Computed values

With r2SCAN meta-GGA, we obtain for MgMnB4 (P6/mmm) a main component V_zz of the EFG tensor at Mg of 0.05 ×10²¹ V/m², an EFG asymmetry (Mg) of 0.00, a modulus of the magnesium nuclear quadrupole coupling e²Qq/h of 0.219 MHz, a highest-frequency Mg NQR line of 0.066 MHz, a main component V_zz of the EFG tensor at Mn of 2.22 ×10²¹ V/m² and an EFG asymmetry (Mn) of 0.00.
With r2SCAN meta-GGA, we obtain for Ir6ZnGa5 (Cmmm) a bare intraband plasma frequency ħω_p of 5.14 eV, a lowest volume plasmon energy E_p of 19.89 eV, a percentage of solar radiation absorbed by an opaque slab of 47 %, a VLT (10 nm film) of 28 %, an energy width ΔE of the hyperbolic window of 0.00 eV and a ⟨ε_2^inter⟩ (800–2500 nm) of 20.
With r2SCAN+rVV10, we obtain for the 121Sb nuclear gamma resonance (NGR) spectrum of Y3SbTe2 (P-3m1) a Sb Mössbauer isomer shift with respect to InSb of 1.72 mm/s, an electric quadrupole interaction parameter eQV_zz for antimony of -0.77 mm/s, a main component V_zz of the EFG tensor at Sb of 1.77 ×10²¹ V/m² and an EFG asymmetry (Sb) of 0.00.
Calculations on Bi2CuVO7 (P-1) with r2SCAN meta-GGA yield an E(VB) − E(VB−1) of 0.17 eV.
Calculations on EuSnI4 (P2/m) with r2SCAN+rVV10 yield a ΔH_f of -1.18 eV atom⁻¹.
With r2SCAN+U+rVV10, we obtain for Cs2NaNiBr6 (P-3m1) a Ni atomic magnetic moment μ(Ni) of 1.45 μ_B and a Br atomic magnetic moment μ(Br) of -0.06 μ_B.
Calculations on Ba4AlNbO8 (Cmmm) with r2SCAN meta-GGA yield a main component V_zz of the EFG tensor at Al of -2.97 ×10²¹ V/m², an EFG asymmetry (Al) of 0.01, a modulus of the aluminum nuclear quadrupole coupling e²Qq/h of 10.5 MHz, a highest-frequency Al NQR line of 3.16 MHz, a main component V_zz of the EFG tensor at Nb of -1.03 ×10²¹ V/m² and an EFG asymmetry (Nb) of 0.05.
With r2SCAN+rVV10, we obtain for Y4SiBr6 (Pbam) a cell volume per atom of 33.2 Å3/atom.
With r2SCAN+rVV10, we obtain for Ag2Te3S (Cc) a main component V_zz of the EFG tensor at S of 17.5 ×10²¹ V/m², an EFG asymmetry (S) of 0.24, a modulus of the sulfur nuclear quadrupole coupling e²Qq/h of 29.3 MHz and a highest-frequency S NQR line of 14.8 MHz.
Calculations on Ta5Nb6Sb (Immm) with r2SCAN meta-GGA yield an ε_2^inter(3 eV) of 16 and an ε_2^inter(5 eV) of 18.
With r2SCAN meta-GGA, we obtain for Mg2AgGa2 (P4/mbm) a mean Bader charge on magnesium atoms of 1.55 e, a mean Bader charge on silver atoms of -0.83 e and a mean Bader charge on gallium atoms of -1.14 e.
With r2SCAN+U, we obtain for SrNi2V2O8 (I4_1cd) a ΔE_hull of 0.0 meV atom⁻¹ and a calculated density of 4.67 g/cc.